Relaxed structures from a DFT study of the gas-phase oxidative addition MoHCp(CO)2 + HI → MoH2CpI(CO)2

They can include metastable forms and fragments. Learned potentials proposed many of the starting structures.

A free molecule (7 C, 7 H, 1 I, 1 Mo and 2 O atoms, singlet), relaxed in ωB97X-D3(BJ):
18
pbc="F F F"
Mo 0.293 0.519 0.357
C -1.109 -0.571 -1.042
H -1.883 -0.067 -1.618
C 0.218 -0.876 -1.488
H 0.656 -0.604 -2.447
C 0.866 -1.619 -0.466
H 1.9 -1.958 -0.488
C -0.029 -1.77 0.624
H 0.18 -2.295 1.554
C -1.256 -1.131 0.27
H -2.159 -1.111 0.878
C 0.697 2.049 -0.95
O 0.911 2.89 -1.682
C -1.257 1.53 1.056
O -2.153 2.101 1.482
H 0.539 0.277 1.998
H 0.552 1.921 1.274
I 3.032 0.714 0.687

The reactants' complex (7 C, 7 H, 1 I, 1 Mo and 2 O atoms, singlet), relaxed in ωB97X-D3(BJ):
18
pbc="F F F"
Mo 0.081 0.581 0.182
C -1.375 -1.167 -0.047
H -2.4 -1.103 0.315
C -0.915 -0.775 -1.341
H -1.531 -0.379 -2.146
C 0.487 -1.066 -1.411
H 1.133 -0.917 -2.275
C 0.873 -1.64 -0.168
H 1.88 -1.96 0.1
C -0.267 -1.706 0.673
H -0.292 -2.098 1.689
C -1.341 1.776 0.746
O -2.222 2.442 1.084
C 0.331 2.087 -1.065
O 0.424 2.964 -1.81
H -0.092 0.829 1.863
I 2.556 1.339 1.047
H 2.671 0.793 2.565
